Calculated properties

At the r²SCAN level, Sc(TeO<sub>3</sub>)Cl in Pnma shows a n(Cl 3p) per atom summed over filled states of 5.6, a VBM-referenced center of mass of the occupied Cl 3p partial DOS of -1.16 eV, a n(O 2p) per atom summed over filled states of 5.0 and a VBM-referenced center of mass of the occupied O 2p partial DOS of -2.28 eV.
According to r²SCAN, K2PbTe3O12 in R-3m has a minimum Te–O interatomic distance of 1.88 Å, a minimum Pb–O interatomic distance of 2.16 Å and a minimum K–O interatomic distance of 2.98 Å.